DFT results

Within r²SCAN+rVV10, a surface Ir atom (bonded to H and 9 Ir, and to Si of the adsorbate; 0.2 Å above the adsorbate-free surface's top heavy atom; one of 2 alike) beside reacted SiH3 (split into SiH (on Ir) and 2 × H (on Ir)) on clean Ir(111) surface (coverage 0.98 per nm²) (remark: other products may be lower) is found to have a bond length Ir-H of 1.60 Å, a shortest bond length Ir-Ir of 2.67 Å, a longest bond length Ir-Ir of 2.88 Å and a bond length Ir-Si (to the adsorbate) of 2.33 Å.